DFT results

Within CAM-B3LYP, S2 Se4 Sn2 Ti1 (P-3m1) is found to have a computed band gap Eg of 3.25 eV.

Hf1 Mo1 Ta1 W1 (P4mm) was studied in r²SCAN+SOC, where its computed band gap Eg equals 0.00 eV.